C22H12S4 (#2), P = 2 GPa; HSE06+D3; average electron effective mass 2.90 m_0
InAlSb2 (#160), +2% biaxial strain parallel to (0001), zero out-of-plane strain; PBEsol (remark: doubtful: the gap is so narrow that the bands may be inverted); average electron effective mass 0.02 m_0
Pb4SnSTe4 (I4/mmm), -0.8% uniaxial strain along [001]; r²SCAN; volume 32.8 Å^3/atom
C4H6Cl10Ge4 (#2); HSE06+D3; volume 20.7 Å^3/atom
Sc2V2AsP3O16 (#8), spins antiparallel between neighbouring (001) planes; TASK; magnetic moment per atom 0.00 μB/atom
Al4B3N3As4 (#160); vdW-DF-C09 (remark: doubtful: it includes the strain energy of another functional's geometry); E_form -0.28 eV atom⁻¹
CaVNO2 (#140); PBEsol; volume 10.5 Å^3/atom
Ta2CrFe (Pm-3m); r²SCAN; mass per unit volume 13.51 g cm⁻³; avg. NN distance rNN 2.654 Å; lattice constant a 6.135 Å
YCrPt6 (#123); PET-OMat-S (machine-learned potential); Voigt–Reuss–Hill shear modulus 72.58 GPa; isotropic Young's modulus in the Voigt–Reuss–Hill (VRH) scheme 191.4 GPa; elastic stiffness coefficient c11 239.6 GPa; elastic stiffness coefficient c12 150.9 GPa; elastic stiffness coefficient c13 137.9 GPa; elastic stiffness coefficient c33 249.1 GPa
Na2InBiI6 (#146), ε_biax = -1% in the (0001) plane; HSE06 (remark: doubtful); average electron effective mass 0.58 m_0
MnFe2Ge3 (#65); PBEsol; density of states within about 0.2 eV of the Fermi energy 0.632 states/eV per atom; spin polarization ratio near the Fermi energy -49.88 %; Voigt–Reuss–Hill shear modulus 88.93 GPa; isotropic Young's modulus in the Voigt–Reuss–Hill (VRH) scheme 226.0 GPa; largest single-site spin moment (m_max) 1.858 μ_B; Poisson's ratio (Voigt–Reuss–Hill average) 0.271
BaAs3 (#14), at the lattice parameters of BaP3; rMS-RPBEl; directional harmonic mean hole mass ⟨1/mh*⟩⁻¹ 0.924 m_0; median photon energy of the optical transitions 3.289 eV